Simulation summary

* InGaZnO₄ in the amorphous state, In atom (neighbours O at 2.00, 2.13 and 2.15 Å; H at 1.73 Å; nearest metal Zn at 3.29 Å; 1.73 Å from the defect) at an O vacancy holding one H (charge -1; as H on metal; the missing O was bonded to 3 In and 1 Zn; nearest metals Zn at 1.5 Å, Zn at 1.7 Å, Zn at 1.8 Å, Zn at 2.4 Å and Zn at 3.2 Å): r²SCAN (remark: such values missed their lab check, which had only other elements; a learned potential made the glass; metals trap two of the electrons, and in HSE06 such forms are almost never as stable as charge +1; includes a lasting rearrangement of the glass) quadrupole coupling C_Q of ¹¹⁵In -414 MHz, field-gradient asymmetry η 0.25